compound; space group; case; functional; remark; result
(100)-oriented Al₃Cu₄Ir₃ surface; P2/m; thickness t = 22.5 Å; r²SCAN+SOC; doubtful: the cells may differ in a second way, such as a distortion that only some of them made, so their differences needn't come from the stated change; work function 4.61 eV
(100)-oriented Sn₅Mo surface; I4/mcm; thickness t = 7.1 Å; HSEsol; -; work function 4.38 eV
beta-KP₂SbSe₆; P2₁; calcium incorporated on the potassium sublattice, site fraction 1/4; HSE; doubtful: it includes the strain energy of another functional's geometry; substitution energy -0.21 eV
CoRuTa₂Si₂; R-3m; neutral native ruthenium interstitial, 24-atom supercell; HSE; -; density of states within about 0.4 eV of the Fermi level 0.261 states/eV per atom
W₃NbSe₈; Imm2; antimony incorporated on the tungsten sublattice (site 1 of 2), site fraction 1/6; r²SCAN+rVV10; -; "lattice constant a 3.422 Å; lattice constant b 26.07 Å; lattice constant c 5.895 Å; mean distance from the doped site to its 6 nearest neighbours 2.711 Å; change in volume per atom 4.446 %"
Ni₇Pt₃Fe₄; P4/mmm; -; r²SCAN; doubtful: it includes the strain energy of another functional's geometry; formation energy -0.08 eV per atom
Ge₃Si; Pm; -; r²SCAN; -; "lattice constant a 6.851 Å; lattice constant b 3.963 Å; lattice constant c 12.99 Å"
NbTaLi₂O₆; P4mm; molybdenum incorporated on the niobium sublattice, site fraction 1/4; HSE; -; "theoretical gap between filled and empty levels 1.751 eV; net spin moment of the cell 1 μB; largest spin moment on one atom 0.480 μB"
AlGa₂BAs₄; P-42m; germanium incorporated on the aluminum sublattice, site fraction 1/8; r²SCAN; -; "theoretical widest gap near the Fermi level 0.784 eV; theoretical gap between filled and empty levels 0.000 eV"
Ga₃BN₂As₂; Cm; neutral missing gallium atom (site 2 of 3), pure-element reservoirs, 32-atom supercell; GGA-PBEsol; -; formation energy 2.29 eV
Cs2TlVSe4; I-42m; (100) surface, 12.7 Å film; r²SCAN+D3(BJ); -; theoretical smallest direct gap 1.665 eV
Si₈C₇Ge; F-43m; boron incorporated on the carbon sublattice (site 2 of 2), site fraction 1/28; r²SCAN+D3(BJ); -; substitution energy 1.01 eV
AlAu₃Pd₄; I4/mmm; neutral missing palladium atom, 32-atom supercell; HSE; -; density of states within about 0.4 eV of the Fermi level 0.206 states/eV per atom
HfZrMoZn; P4mm; (110) surface, 4.8 Å film; GGA-PBEsol; -; density of states within about 0.2 eV of the Fermi level 0.895 states/eV per atom
Bi₂CaSrO₆; R3; -; PBEsol+D3; -; "transverse speed of sound in a polycrystal 2.605 km/s; elastic Debye temperature 346.9 K"
Ba2CaS3; Immm; (100) surface, 4.3 Å film; HSE; -; surface energy 0.51 J/m²
Pd₃PtAs; C2/m; -; HSE; -; theoretical band gap 0.00 eV
(11-20)-oriented Pd₂LaBaSb₂ surface; P-3m1; thickness t = 6.8 Å; GGA-PBEsol; -; density of states within about 0.2 eV of the Fermi level 0.834 states/eV per atom
WCu4; Pm; neutral Cu vacancy (next to 8 Cu and 2 W), 30-atom cell; GGA-PBEsol; -; density of states within about 0.4 eV of the Fermi level 0.572 states/eV per atom
Ta2Mn3Ge; R-3m; neutral Ge vacancy, 24-atom cell; r²SCAN+rVV10; -; "density of states within about 0.4 eV of the Fermi level 0.819 states/eV per atom; spin polarisation near the Fermi level -0.71 %; net spin moment of the cell 20.03 μB; largest spin moment on one atom 2.426 μB"
TlFe₂Se₂; I4/mmm; -; r²SCAN; doubtful: it relaxed to a cell whose proportions differ from the given one's by over 8%; volume 21.7 Å³ per atom
YInGaN3; -; (100) film, about 11 Å thick (on the ordered crystal's own axes), with P for the outermost N; GGA-PBEsol; doubtful: the gap is so narrow that the bands may be crossed or inverted; theoretical smallest direct gap 0.557 eV
Cu₅Mo; R-3c; neutral missing copper atom (next to 10 Cu and 2 Mo), 36-atom supercell; HISS; -; density of states within about 0.4 eV of the Fermi level 0.451 states/eV per atom
SrNi2ZnF8; Cmmm; (010) surface, 10.5 Å film; r²SCAN; -; electron affinity 3.89 eV